an O vacancy near the interface of orthorhombic Hf0.5Zr0.5O2(100) on amorphous SiO2, 1.8 Å into the orthorhombic Hf0.5Zr0.5O2 from interface 1, at a site bonded to 2 Hf + 1 Zr
functional: HSE06
remark: one site in one model; a metastable level; this method missed its lab check
trap energy ET − EV for the 0/-1 transition, with respect to the a-SiO2 valence band: 5.85 eV
separation between the amorphous SiO2 conduction-band edge and the 0/-1 trap level, EC − Et: 1.63 eV
(-1/-2) charge transition level above the VBM of orthorhombic Hf0.5Zr0.5O2: 5.03 eV
transition level below conduction band of orthorhombic Hf0.5Zr0.5O2 (-1/-2): 0.54 eV
trap energy ET − EV for the -1/-2 transition, with respect to the a-SiO2 valence band: 5.62 eV
separation between the amorphous SiO2 conduction-band edge and the -1/-2 trap level, EC − Et: 1.85 eV

V_O near the SiO2/4H-SiC interface, polar (0001) and (000-1) faces, SiO2/4H-SiC interface #2 (C-face, (000-1)), 1.7 Å on the amorphous SiO2 side, bonded to 2 Si
functional: HSE06
remark: one site in one model; this method missed its lab check
trap energy ET − EV for the 0/-1 transition, with respect to the a-SiO2 valence band: 4.76 eV
separation between the amorphous SiO2 conduction-band edge and the 0/-1 trap level, EC − Et: 2.71 eV